harmonic transition-state theory on rev-vdW-DF2 predicts that cleavage of bromine from surface-bound Al(CH$_3$)Br$_2$, with Al(CH$_3$)Br and Br both staying adsorbed, on Al$_3$Ti(110) terminated by aluminum (remark: this method missed its lab check on barriers) has a log10 of the forward rate coefficient in s⁻¹ at 200 °C of 11.2, a log10 of the forward rate coefficient in s⁻¹ at 300 °C of 11.4, a log10 of the forward rate coefficient in s⁻¹ at 400 °C of 11.6, a 300 °C reverse rate constant per site at unit coverages, log10(k/s⁻¹) of 12.3 and a log10 of the reactive sticking probability at 300 °C of 0.0.
harmonic transition-state theory on r2SCAN+rVV10//rev-vdW-DF2 gives *Mo(PF$_3$)$_6$ → *Mo(PF$_3$)$_5$ + *PF$_3$ on the Si-terminated (112) facet of tetragonal-phase MoSi$_2$ (remark: the same calculation in rev-vdW-DF2 missed its lab check on barriers) a log10 of the forward rate coefficient in s⁻¹ at 200 °C of -2.5, a log10 of the forward rate coefficient in s⁻¹ at 300 °C of 0.2, a log10 of the forward rate coefficient in s⁻¹ at 400 °C of 2.1, a 300 °C reverse rate constant per site at unit coverages, log10(k/s⁻¹) of -0.6 and a log10 of the reactive sticking probability at 300 °C of -12.9.